| Crystal | Space group | Case | Method | Remark | Result |
|---|---|---|---|---|---|
| hexagonal CsRbNaAs | P6_3mc | - | DFT-PBEsol | - | average volume per atom 37.0 Å^3/atom |
| cubic Ba4As | Pm-3m | point defect Ge_As, 12.5% Ge | DFT-r2SCAN | - | mean distance between the dopant and its 6 nearest neighbours 3.299 Å |
| rhombohedral ordered Cd0.25Zn0.75Se0.5Te0.5 | R3m | - | vdW-DF3-opt1 | - | CBM effective mass 0.06 m0 |
| MgZrSb2 | P-3m1 | (10-10) surface, 7.1 Å film | DFT-HSE06 | - | calculated band gap 0.24 eV |
| cubic ErAuCu4 | F-43m | point defect Zn_Cu, 25% Zn | OFR2 | - | near-Fermi-level density of states (DOS, window half-width ≈ 0.4 eV) 0.923 states/eV per atom; DOS spin polarization near EF -54.42 %; total magnetic moment per cell 2.76 μB; highest spin moment of any atom 2.696 μB |
| rhombohedral ordered In0.625Ga0.375P | R3m | point defect Al_Ga (site 1 of 3), 16.7% Al | DFT-HSE06 | - | calculated max. energy gap near EF 1.444 eV; calculated ε(lowest unoccupied) − ε(highest occupied) 1.444 eV |
| InGa2As3 | P-4m2 | neutral In-on-Ga antisite (site 2 of 3), 24-atom cell, from the pure elements | DFT-PBEsol | - | defect formation energy 0.30 eV |
| tetragonal La8SiSb5 | I-4 | point defect Si_Sb^× (site 1 of 2), 28-atom cell, from the pure elements | r2SCAN+SOC | doubtful: it includes the strain energy of another functional's geometry | defect formation energy 1.37 eV |